VNiSi (P-62m) | PBEsol (remark: not the ground state) | incompressibility 211 GPa
RbYbS₂ (P6₃/mmc) | HSE06 | incompressibility 48 GPa
RbKS (Pnma) | r2SCAN | incompressibility 20 GPa
Cr₂AlN (P6₃/mmc) | PBEsol | incompressibility 189 GPa